Computed values

formula & symmetry & method & index of refraction & optical birefringence \\
\hline
Na₄Cr₂O₈·3H₂O & Fdd2, no. 43 & r2SCAN, of the electrons alone, at long wavelengths & 1.622 & 0.029 \\